DFT results

With LAK on r²SCAN geometries, we obtain for a Ga atom (with a share of the trapped electrons; neighbours O at 1.83, 1.97 and 2.02 Å; nearest metal In at 2.64 Å; 2.2 Å from the defect) at an O vacancy holding one H (charge -1; as H on metal; the missing O was bonded to 1 In and 3 Ga; nearest metals Ga at 1.8 Å, Ga at 2.2 Å, In at 2.2 Å, Ga at 2.4 Å and Ga at 3.0 Å) in amorphous multicomponent oxide with In, Ga and Zn cations in a mole ratio of 1:3:2 (remark: such values missed their lab check; a learned potential made the glass; metals trap two of the electrons, and in HSE06 such forms are almost never as stable as charge +1; includes a lasting rearrangement of the glass) a ⁷¹Ga C_Q of -33.0 MHz and an asymmetry parameter of the nuclear quadrupole interaction of 0.37.